Na2PdH4 (I4/mmm, #139), (100) face, 13.1 Å film; PBEsol; ionization potential (IP): 5.71 eV
SrCa2Ga2 (I4/mmm); PET-MAD-S 1.6 (machine-learned potential); cell volume per atom: 30.9 Å³ per atom
ZrIrPt2 (P4/mmm, #123); PBEsol; density of states N(E) averaged over approximately EF ± 0.4 eV: 0.526 states/eV per atom
SrCa3Cu4 (P3m1, #156), Sc on the Ca site (Sc_{Ca}) (site 3 of 3), 1 in 12; PBEsol; substitution energy: 0.42 eV
AgAl5 (P4/mmm); AM05; density of states N(E) averaged over approximately EF ± 0.4 eV: 0.370 states/eV per atom
Sc2SbBi (Pbcm, #57), (010) face, 10.8 Å film; HSE06 (remark: doubtful: it includes the strain energy of another functional's geometry); surface energy γ: 0.88 J/m²
CaTl3 (Pm-3m, #221); SG4; density of states N(E) averaged over approximately EF ± 0.4 eV: 0.538 states/eV per atom
HgCr2Se4 (I41/amd), Al substituting for Hg, 1 in 4; r²SCAN+rVV10; density of states N(E) averaged over approximately EF ± 0.4 eV: 0.179 states/eV per atom; degree of spin polarisation around EF: 83.14 %; total spin moment ms of the cell: 24.82 Bohr magnetons; maximum local spin moment: 3.164 Bohr magnetons
GdCu2Ge2 (I4/mmm, #139), (100) face, 6.0 Å film; PBEsol; density of states N(E) averaged over approximately EF ± 0.2 eV: 0.966 states/eV per atom; degree of spin polarisation around EF: -33.23 %; maximum local spin moment: 7.033 Bohr magnetons
PtCu2, (001)-oriented film, about 11 Å thick, with Ni for the outermost Cu; HSEsol; theoretical E_gap: 0.00 eV
Pt3Cu4 (R3m), (11-20) surface, 4.0 Å film; r2SCAN; E_vac − EF: 4.92 eV
ZrTi6VN4 (Amm2), neutral N vacancy (next to 5 Ti and 1 V), 24-atom cell; r2SCAN; average displacement of first-nearest-neighbor atoms away from the defect site: 0.017 Å; largest displacement of a host atom: 0.039 Å
Pb3SnS4 (C2/m, #12), (010) face, 8.3 Å film; PBEsol; surface energy γ: 0.32 J/m²
FrNa2P (Pmmn, #59), (100) face, 7.4 Å film; PET-MAD-S 1.6 (machine-learned potential); surface energy γ: 0.41 J/m²
CaMgAl (P-62m, #189), (10-10) face, 20.3 Å film; SG4 (remark: doubtful); density of states N(E) averaged over approximately EF ± 0.2 eV: 0.630 states/eV per atom
V2WFe (Fm-3m), neutral W-on-Fe antisite, 32-atom cell; BEEF-vdW (remark: doubtful: the average over energy may be far from the value at the Fermi level itself, and can even change the other way); density of states N(E) averaged over approximately EF ± 0.4 eV: 0.777 states/eV per atom